Simulation summary

Q: What does DFT (r2SCAN) give for Cs4Se2TeS3 (space group P1)?
A: The mixing energy relative to Cs<sub>2</sub>SeS<sub>2</sub> and Cs<sub>2</sub>SeTe<sub>2</sub> in the Cmc21 structure is 14.44 meV per atom.

Task: estimate the DFT-LDA result for triclinic Cs<sub>4</sub>Se<sub>2</sub>Te<sub>3</sub>S (space group P1, triclinic) (remark: doubtful: it includes the strain energy of another functional's geometry).
Answer: mixing energy relative to Cs<sub>2</sub>SeS<sub>2</sub> and Cs<sub>2</sub>SeTe<sub>2</sub> in the Cmc21 structure 13.44 meV per atom